First-principles data

Compound  Space group  Case  Theory  Remark  Result
GeSi2  P-4m2, No. 115  neutral Si vacancy (V_{Si}) (site 3 of 5), 48-atom cell, Si-rich  LDA  doubtful: it includes the strain energy of another functional's geometry  defect formation energy 3.22 eV
YPt2Cu2  I4/mmm  (100) surface, 3.7 Å film  vdW-DF-C09  doubtful: it includes the strain energy of another functional's geometry  surface energy 1.91 J/m2